Computed values

With ωB97M-V with measured sublimation enthalpies, we obtain for the reaction Rh(hfac)(CO)2(g) + 1/2 BH3(g) → Rh(s) + 1/2 BH2OC(CF3)(CHC(CF3)(O))(g) + 1/2 Hhfac(g) + 2 CO(g) (Hhfac: hexafluoroacetylacetone (enol), hfac: hexafluoroacetylacetonate) (remark: this method missed its lab check) a reaction enthalpy at 298 K of -0.66 eV. With CCSD(T) with measured sublimation enthalpies, we obtain for the reaction Ir(C2H4)2Cp(g) + 5/2 HCHO(g) → Ir(s) + 9/2 C2H4(g) + 5/2 CO(g) a reaction enthalpy at 298 K of 0.16 eV. With ωB97M(2) with measured sublimation enthalpies, we obtain for the reaction Mo(C6H6)(CO)3(g) + O3(g) → Mo(s) + C6H6(g) + 3 CO2(g) (remark: the same calculation in ωB97M-V missed its lab check) a reaction enthalpy at 298 K of -9.44 eV. With ωB97M(2) with measured sublimation enthalpies and rev-vdW-DF2's formation energy of the solid, we obtain for the reaction Ru(tmm)(CO)3(g) + SiH3CH3(g) → RuSi(s) + 5/3 CH3CCH(g) + 3 CO(g) + 8/3 H2(g) (tmm: trimethylenemethane) (remark: the same calculation in ωB97M-V missed its lab check) a reaction enthalpy at 298 K of 3.50 eV. With ωB97M(2) with measured sublimation enthalpies and rev-vdW-DF2's formation energy of the solid, we obtain for the reaction Sc(Me-amd)3(g) + 3 Al(CH3CH(CH2)CH3)3(g) → Al3Sc(s) + 9/2 CH3CH(CH3)CH3(g) + 9/2 CH3C(CH2)CH3(g) + 3 CH3CHNCH3(g) + 3 HCN(g) + 3/2 H2(g) (Me-amd: N,N'-dimethylacetamidinate) (remark: the same calculation in ωB97M-V missed its lab check) a reaction enthalpy at 298 K of 7.36 eV. Calculations on the reaction Ru(EtCp)(dmpd)(g) + 14 O2(g) → Ru(s) + 14 CO2(g) + 10 H2(g) (dmpd: 2,4-dimethylpentadienyl) with ωB97M(2) with measured sublimation enthalpies (remark: the same calculation in ωB97M-V missed its lab check) yield a reaction enthalpy at 298 K of -56.94 eV. With CCSD(T) with measured sublimation enthalpies and rev-vdW-DF2's formation energy of the solid, we obtain for the reaction IrF6(g) + 7 AlI3(g) → IrAl(s) + 6 AlFI2(g) + 9/2 I2(g) a reaction enthalpy at 298 K of -8.01 eV. With CCSD(T) with measured sublimation enthalpies and rev-vdW-DF2's formation energy of the solid, we obtain for the reaction Ni(CH2CHCH2)Cp(g) + 2/3 Si3H8(g) → NiSi2(s) + 4 C2H2(g) + 11/3 H2(g) a reaction enthalpy at 298 K of 5.66 eV. With ωB97M(2) with measured sublimation enthalpies and rev-vdW-DF2's formation energy of the solid, we obtain for the reaction Mo((CH3)3CN)2(N(CH3)2)2(g) + 4 Si2Cl6(g) → MoSi2(s) + 6 SiCl4(g) + 2 CH3C(CH2)CH3(g) + 4 HCN(g) + 5 H2(g) (remark: the same calculation in ωB97M-V missed its lab check) a reaction enthalpy at 298 K of 4.17 eV. Calculations on the reaction Pt(CH3)2(cod)(g) + 2 SiH2Cl2(g) → PtSi(s) + CH2CHCCH(g) + SiCl2(g) + 2 C2H2(g) + 3 H2(g) + 2 CH3(g) + 2 HCl(g) (cod: 1,5-cyclooctadiene) with CCSD(T) with measured sublimation enthalpies and rev-vdW-DF2's formation energy of the solid yield a reaction enthalpy at 298 K of 10.97 eV. With ωB97M(2) with measured sublimation enthalpies and rev-vdW-DF2's formation energy of the solid, we obtain for the reaction Ti(C6H6)2(gas) + 4 SiHCl3(gas) ⟶ TiSi2(solid) + 2 C6H6(gas) + 2 SiCl4(gas) + 4 HCl(gas) (remark: the same calculation in ωB97M-V missed its lab check) a reaction enthalpy at 298 K of 1.20 eV. With ωB97M(2) with measured sublimation enthalpies and rev-vdW-DF2's formation energy of the solid, we obtain for the reaction 7/6 [Al(N(CH3)2)3]2(g) + TiBr4(g) → TiAl(s) + 4/3 AlBr3(g) + 7/2 HN(CH3)2(g) + 7/2 CH3NCH2(g) (remark: the same calculation in ωB97M-V missed its lab check) a reaction enthalpy at 298 K of 7.81 eV. With ωB97M-V with measured sublimation enthalpies and rev-vdW-DF2's formation energy of the solid, we obtain for the reaction 2 TaBr5(g) + 13/2 [AlH(CH3)2]2(g) → Ta2Al(s) + 5 Al(CH3)3(g) + 4 Al(CH3)2Br(g) + 3 Al(CH3)Br2(g) + 13/2 H2(g) (remark: this method missed its lab check) a reaction enthalpy at 298 K of -2.24 eV. Calculations on the reaction 3 MoH2Cp2(g) + 4/3 SiH3Cl(g) → Mo3Si(s) + 1/3 SiCl4(g) + 6 CpH(g) + 2 H2(g) with ωB97M-V with measured sublimation enthalpies and rev-vdW-DF2's formation energy of the solid (remark: this method missed its lab check) yield a reaction enthalpy at 298 K of -2.61 eV. With ωB97M(2) with measured sublimation enthalpies and rev-vdW-DF2's formation energy of the solid, we obtain for the reaction 2 RuH2(PF3)4(g) + 3/2 Si2H6(g) → Ru2Si3(s) + 8 PF3(g) + 13/2 H2(g) (remark: the same calculation in ωB97M-V missed its lab check) a reaction enthalpy at 298 K of 1.26 eV. Calculations on the reaction WOF4(g) + 5 SiH4(g) → WSi2(s) + 2 SiF2(g) + SiO(g) + 10 H2(g) with ωB97M-V with measured sublimation enthalpies and rev-vdW-DF2's formation energy of the solid (remark: this method missed its lab check) yield a reaction enthalpy at 298 K of -1.17 eV.